Simulation summary

crystal  case  method  remark  ionization energy averaged over both surfaces [eV]  electron affinity averaged over both surfaces [eV]  calculated band gap (counting any surface states) [eV]
freestanding (100)-oriented tetragonal ZrO<sub>2</sub> (P42/nmc) thin film with a thickness of 8 cation layers  +1.5% biaxially strained bare slab, indexed to a 3.6 × 3.6 × 5.2 Å cell  HSE06 on r2SCAN+rVV10 geometries  not checked against measurements; it may have no barrier to the lower form; only metastable; the k-mesh can miss a band edge  6.91  2.11  4.8